- the reaction Ir(CH2CHCHCH2)(Cp)* → Ir(CH2CHCHCH2)* + (Cp)* on Ir(211) precovered with 5.5 H per nm², 1.82 nm² cell: harmonic transition-state theory on r²SCAN+rVV10//rev-vdW-DF2 (remark: the same calculation in rev-vdW-DF2 missed its lab check on clean surfaces' barriers; the barrier may be far too high, as the path may not begin at the reactant's lowest pose; DFT didn't follow the whole path; may be too fast, as any rise to the separated fragments isn't counted) log10 of the forward rate constant in s⁻¹ (200 °C) -3.2, log10 of the forward rate constant in s⁻¹ (300 °C) -0.6, log10 of the forward rate constant in s⁻¹ (400 °C) 1.3, log10 of the reaction probability per collision from the gas (300 °C, if the layer doesn't block it) 0.0